First-principles data

trigonal TaMo3Se7Te in P3m1, #156 was studied in LDA, where its electronic density of states near the Fermi level (within about 0.4 eV) equals 0.242 states/eV per atom.
Within r²SCAN, trigonal ZrTa7C4 in P3m1, #156 is found to have an electronic density of states near the Fermi level (within about 0.4 eV) of 0.349 states/eV per atom.
Within r²SCAN, a neutral missing Pt atom (site 4 of 5) in tetragonal Pt12AgZn3 in P4/mmm, #123 (32-atom simulation cell) is found to have an electronic density of states near the Fermi level (within about 0.4 eV) of 0.721 states/eV per atom.
monoclinic BaMg11Zn in C2/m, #12 was studied in PBEsol, where its electronic density of states near the Fermi level (within about 0.4 eV) equals 0.463 states/eV per atom.